Simulation summary

[Fe(CN)₃(H₂O)₃] in aqueous solution, octahedral, doublet, ligand bound by 3 C; ligand, in any protonation state: cyanide
functional: ωB97M-V/SMD//B3LYP-D4 with no outer waters
lowest Wiberg bond order from Fe to the ligand's C: 0.63
highest Wiberg bond order from Fe to the ligand's C: 0.64
lowest Wiberg bond order from Fe to water: 0.22
highest Wiberg bond order from Fe to water: 0.23